Simulation summary

crystal  symmetry  method  remark  theoretical band gap [eV]
Ba4CaMn2MoO12  R3m  hybrid DFT (HSE06)  -  3.34
ordered Sr0.5Ca0.5Se  R-3m  hybrid DFT (HSE06)  -  2.99
skutterudite IrAs3  -  hybrid DFT (HSE06)  -  0.76
GdSeAt  Pmmn  r²SCAN+rVV10  -  2.16
K3TcO5  P3121  hybrid DFT (HSE06)  -  3.38
SrNbSi2O7  C2  hybrid DFT (HSE06)  -  2.25
Rb2NaUTe4  P2/m  hybrid DFT (HSE06)  -  0.98
C14H12Br2S3  P21212  hybrid DFT (HSE06)  -  4.50
Cu2ZnB2O6  P21/c  hybrid DFT (HSE06)  -  3.98
Pb3CrO6  Cmc21  hybrid DFT (HSE06)  -  2.25
KCeAuS3  Cmcm  hybrid DFT (HSE06)  -  1.80
MoIr3Al2  P4/mmm  DFT (r2SCAN)  -  0.00
RbTb(SeO4)2  P-3  hybrid DFT (HSE06)  4f levels left out  6.15
Ba2Pt2Sn  Immm  hybrid DFT (HSE06)  -  0.00
perovskite KMgF3  -  hybrid DFT (HSE06)  -  9.61
Er(ClO4)3·H2O  P-1  hybrid DFT (HSE06)  4f levels left out  7.67